Simulation summary

free-standing (100) film of 4 cation layers cut from body-centred tetragonal (P42/mnm) ZnO, indexed on a 5.5 × 5.5 × 3.3 Å cell, bare / r2SCAN+rVV10 (remark: not checked against measurements) / average metal–oxygen bond distance for surface O bonded to 3 cations 1.88 Å / avg. Bader charge of surface O (CN = 3) -1.23 e / average metal–oxygen bond distance for surface O bonded to 4 cations 1.97 Å / avg. Bader charge of surface O (CN = 4) -1.26 e
clean Mo(110) surface, surface Mo atom (bonded to H and 10 Mo; level with the adsorbate-free surface's top heavy atom; one of 2 alike) beside the adsorbed product of the step SiH4 → SiH3* + H*, coverage 0.89 per nm² / r2SCAN+rVV10 (remark: the product may have lower forms) / Mo-H bond distance 2.04 Å / minimum Mo–Mo bond length 2.67 Å / maximum Mo–Mo bond length 3.15 Å
Cl_O in amorphous In-Ga-Zn-O (In:Ga:Zn = 5:1:6), at an O site originally bonded to Zn at 1.90 Å, Zn at 1.93 Å, In at 2.09 Å / HISS (remark: a learned potential made the glass; not checked against measurements; one site in one model; includes a lasting rearrangement of the glass) / incorporation energy of ½Cl2 into the O vacancy (initial charge 0, final charge +1, Fermi energy at the CBM, negative if exothermic) -2.17 eV / incorporation energy of ½Cl2 into the O vacancy (initial charge +2, final charge +1, Fermi energy at the CBM, negative if exothermic) -2.45 eV
the reaction RuO4* → RuO3* + O* on Ru(10-11) / optB88-vdW//rev-vdW-DF2 (remark: this method puts whole depositions too far uphill) / ΔE_rxn (species adsorbed separately) -0.46 eV
surface decomposition of CH3CH2C* to CH3CHC* + H* on the Si termination of TiSi2(111) in the C54 phase / r2SCAN+rVV10//rev-vdW-DF2 (remark: not checked against measurements) / ΔE_rxn (species adsorbed separately) 0.16 eV
hydroxylated α-Al2O3(0001) surface with 15.3 bridging OH groups per nm², Zr atom (bonded to 4 N, and to O of the surface) of intact adsorbed Zr(NEtMe)4, coverage 0.73 per nm² / HSE06 ΔSCF on r2SCAN+rVV10 geometries (remark: not checked against measurements; less sure for a transition metal in a compound) / core-level Zr 3d5/2 binding-energy shift (relative to Zr bonded to 4 N in gaseous Zr(NEtMe)4) -0.36 eV
Al_Hf at the 180° domain wall on (100) in polar orthorhombic HfO2 (space group Pca2_1), with the tetragonal pattern kept and the polar layers in register, charge -1, defect at (0, 0, 0) of the non-polar parent's cell, one defect per 51 Å² of wall, wall moving with oxygen staying in its cation tetrahedron / HSE06 on r2SCAN+rVV10 geometries (remark: not checked against measurements; the fixed cell favours places midway through a step; depends on the cell's width; uncorrected for its images' field, which can attract the wall) / barrier to the wall stepping through the defect in the more favourable direction 0.167 eV / activation energy for the domain wall to step through the defect (harder direction) 0.170 eV / maximum cumulative energy rise as the domain wall passes the defect, easier direction 0.390 eV / Ea for domain-wall motion past the defect (overall, hard direction) 0.400 eV
distorted cubic TaN(100), bare, with adsorbed CF2, coverage 0.65 per nm², intact / vdW-DF2 (remark: the same calculation in r2SCAN+rVV10 missed its lab check; the thin slab distorts; the surface is metastable, as it has a lower form; at best metastable, as a reacted form is lower in r2SCAN+rVV10) / energy of adsorption, negative when adsorption is favorable -2.22 eV
gaseous BMeF2, name: difluoro(methyl)borane / ωB97M-V without VV10//ωB97X-D3(BJ) (remark: not checked against measurements) / isotropic static electronic polarizability 4.18 Å³
antipolar Pbca Hf0.5Zr0.5O2 co-doped with 6.25% La and 3.12% Si on the cation sublattice and charge-compensated by 1.56% vacancies on the O sublattice, stress-free, one quasi-random Zr15Hf14La2SiO63 cell / HSE06 on r2SCAN+rVV10 geometries (remark: not checked against measurements) / relative energy with respect to the ferroelectric Pca2_1 phase 10.9 meV per formula unit
organosilicate glass (SiCOH) with CH3/Si = 1 (Si22C22O33H66 model), reaction Si-O + H2 → Si-H + H-O of one molecule with one Si-O bond, at one 1.63 Å bond picked as typical, with the attacked Si bonded to 3 O and 1 C, and the leaving O to 2 Si at an angle of 148° to the bond / r2SCAN+rVV10 (remark: this method missed its lab check on reaction energies; the glass is a bond-switching model) / product-state energy with the free molecule plus empty glass as the zero of energy (negative = more stable) 1.27 eV
anatase-type TiO2 with Sn occupying 2 of the Ti sites in 8 formula units, one quasi-random cell, stress-free, space group C2/m / r2SCAN+rVV10 (remark: not checked against measurements) / effective number of neighbours coordinating tin 6 / maximum displacement d_max of Sn from its ideal site 0.04 Å / maximum displacement d_max of O from its ideal site 0.13 Å
non-crystalline In–Ga–Zn oxide with [In]:[Ga]:[Zn] = 1:1:4, O atom (bonded to 2 In and 2 Zn at 1.99 to 2.17 Å), defect-free, quenched sample 4 / DFT-r2SCAN (remark: such values missed their lab check; a learned potential made the glass) / ¹⁷O NMR quadrupolar coupling parameter C_Q 2.37 MHz / asymmetry parameter η of the electric field gradient tensor 0.38
ZnO:Lu (P63mc, [Lu] = 1.2×10²¹ cm⁻³, 2.78% of Zn sites), periodic array of neutral dopants, at the undoped r2SCAN lattice, no spin-orbit coupling / DFT-r2SCAN (remark: not checked against measurements) / εF − εc for the undoped host with a jellium background at matched electron concentration 1.222 eV
diamond cubic Si [Fd-3m], interstitial Ti, charge +1, spin 3/2, about Td symmetry, nucleus: Si with 4 Si at 2.33 to 2.42 Å and 1 Ti at 2.47 Å, 2.47 Å from the atom with the most spin, mean of 4 alike / DFT-HSE06 (remark: the isotropic part lacks core polarization) / Si-29 contact hyperfine constant 9.54 MHz / A_dip(²⁹Si) (A∥ = A_iso + 2A_dip) -1.00 MHz
zinc-blende Si0.5Ge0.5, point defect B_i, an ordered alloy, net spin 0 μB at charge +1 and 1 μB at charge 0, in a metastable form at charge 0 / DFT-r2SCAN (remark: one charge is never the lowest (negative U); this method missed its lab check) / donor level (+/0) above Ev 0.77 eV / donor level (+/0) below Ec 0.00 eV
orthorhombic NiSi [Pnma, #62], self-supporting film (orientation (010), thickness 1.17 nm), 7 atomic layers / PBEsol on rescaled r2SCAN geometries (remark: this method missed its lab check on elements' work functions) / work function 4.83 eV
gas-phase DEA channel C2F5CH=CH2 + e⁻ → CF3CFCHCH2⁻ + F, parent molecule: 3,3,4,4,4-pentafluoro-1-butene / ωB97M-V//ωB97X-D3(BJ) (remark: not checked against measurements) / thermodynamic energy threshold E_thr at 0 K 2.92 eV
amorphous InGaZnO4 (cooled at 270 K/ps), O atom (bonded to 1 Ga and 3 Zn; 3.92 Å from the defect) at interstitial H (charge -1; as H on metal; nearest metals Ga at 1.7 Å, In at 2.3 Å, Ga at 2.5 Å, Ga at 2.6 Å and Zn at 3.1 Å) / DFT-r2SCAN (remark: such values missed their lab check; a learned potential made the glass; usually not the lowest form at this charge) / ¹⁷O NMR quadrupolar coupling parameter C_Q -2.85 MHz / asymmetry parameter η of the electric field gradient tensor 0.66
nitrogen substituting for oxygen in amorphous gallium zinc oxide with Ga:Zn = 1:1, at an O site originally bonded to Ga at 1.84 Å, Ga at 1.89 Å, Zn at 1.91 Å / HISS (remark: a learned potential made the glass; not checked against measurements, and a related check on crystals missed; one site in one model) / transition level (+/-) below Ec 1.77 eV / transition level (+/-) above Ev 2.33 eV
gas-phase dissociation SbH2(OEt) → SbH2 + OEt / PBE0-D3(BJ)//ωB97X-D3(BJ) (remark: not checked against measurements; a structure keeps a stray imaginary mode) / bond dissociation energy at 0 K 2.54 eV
non-crystalline In–Ga–Zn oxide with [In]:[Ga]:[Zn] = 5:1:3, 18 non-hydroxyl O atoms (those within 4 Å of the defect) at an O vacancy holding two H (charge +2; as one H on metal and a hydroxyl; the missing O was bonded to 2 In and 1 Zn; nearest metals In at 2.0 Å, In at 2.1 Å, Zn at 2.3 Å, In at 3.2 Å and Zn at 3.3 Å) / DFT-r2SCAN (remark: not checked against measurements; a learned potential made the glass; without the cell's charged background, about 0.2 eV higher per unit of positive charge) / mean O 1s binding energy shift in the initial-state approximation, relative to the same atoms without the defect 0.08 eV
α-cristobalite SiO2(101) with 4.9 single silanols per nm², reaction O-TaCl4* + H → O-TaCl3* + HCl (ligand's removal by a hydrogen atom; following O-H* + TaCl5 → O-TaCl4* + HCl; the grafted Ta is bonded to one O and one OH of the surface), 1.63 nm² cell / HSE06-D3(BJ)//r2SCAN+rVV10 (remark: not checked against measurements) / reaction energy after byproduct desorption, relative to the separated reactants -0.99 eV / reaction energy ΔEr before product desorption, referenced to the separated reactants -0.97 eV / desorption energy of the gas-phase product -0.02 eV
the reaction CH3CH(CH3)NH* → CH3CH(CH3)N* + H* on Si-terminated CoSi2(111) / rev-vdW-DF2 (remark: not checked against measurements) / ΔE_rxn (species adsorbed separately) 0.75 eV
monolayer WSe2 on a polar monolayer of α-In2Se3-type In2S3, 2×2 on √3×√3 cells, rotated by 30°, the polar layer strained to fit, the polar layer's dipole away from WSe2, which lies on its sixfold side / rev-vdW-DF2 with spin-orbit coupling (remark: not checked against measurements; rough, as the gap is nearly or fully closed) / valence band maximum relative to the vacuum above (at K in the supercell's folded zone) -5.091 eV / fraction of the VBM probability density in layer 1 from the bottom 1 % / fraction of the VBM probability density in layer 2 from the bottom 99 % / conduction band minimum at the supercell Γ point relative to the vacuum level above -5.271 eV / contribution of layer 1 from the bottom to the conduction band minimum 70 % / contribution of layer 2 from the bottom to the conduction band minimum 30 %
electron-impact dissociative attachment of CBrI2 gas forming CI2 and Br⁻ / CCSD(T)//ωB97X-D3(BJ) (remark: not checked against measurements) / thermodynamic energy threshold E_thr at 0 K -0.90 eV
bare TiN(100), C atom (bonded to 2 F and C, and to Ti of the surface; one of 2 alike) of intact adsorbed hexafluorobutadiene, coverage 0.86 per nm² / PBEsol ΔSCF on r2SCAN+rVV10 geometries (remark: its lab check passed, but had no case like this; partly dissociated, with a bond stretched by over 18%; at best metastable, as a reacted form is lower) / C 1s core-level binding energy relative to EF (calibrated against one experimental peak) 287.30 eV
AbA AbA-stacked MoSe2 bilayer at 0° twist, sites lettered from the bottom, anions in capitals / r2SCAN+rVV10 (remark: not checked against measurements) / total energy relative to the AbA BcB configuration 71.68 meV per unit cell / interlayer distance between facing atomic planes 3.874 Å
MoSi2 [I4/mmm], Ga on Mo's site at the stacking fault on (110), with a shift of 1/4[1-11] / RPBE on r2SCAN geometries (remark: not checked against measurements) / E_seg at the site nearest the fault plane, negative for binding 0.119 eV / E_seg at the most stable site near the fault, negative for binding -0.180 eV
O on N's site in a stack of amorphous HfO2 and amorphous SiO2 between TiN(001) electrodes with 1.7 more O per nm², in the electrode's outer plane at interface 1 (with the amorphous HfO2), at a site bonded to 5 Ti, 8.6×10¹³ per cm² / LAK (remark: one site in one model; not checked against measurements) / E_form (EF = electrode Fermi level, μ referenced to molecular O2 and N2) -2.35 eV
Cl_O in amorphous In-Ga-Zn-O (In:Ga:Zn = 1:4:1), at an O site originally bonded to Ga at 1.82 Å, Zn at 1.96 Å, In at 2.08 Å, Fermi level at the conduction band minimum, against ½Cl2 and ½O2 / HSE06 (relaxed in HSE06) (remark: a learned potential made the glass; not checked against measurements; one site in one model) / defect formation energy, q = +1 2.22 eV
gas-phase reaction HfCp2Cl2 + HOSiH2OSiH2OH → Hf(OSiH2OSiH2OH)CpCl2 + CpH, second reactant: a molecular model of a pair of neighbouring silanols; surface modeled: silica / ωB97M-V//ωB97X-D3(BJ) / κ_Eck at 100 °C for the highest-lying TS 3 / κ_Eck at 200 °C for the highest-lying TS 1.9 / κ_Eck at 300 °C for the highest-lying TS 1.6 / κ_Eck at 400 °C for the highest-lying TS 1.4